| crystal | symmetry | system | theory | hole conductivity effective mass (directional harmonic mean) [m_0] |
|---|---|---|---|---|
| CdI2 | R-3m | sheet, 4 layers | rVV10 | 0.669 |
| CsGaSe2 | C2/c | - | r2SCAN+SOC | 1.679 |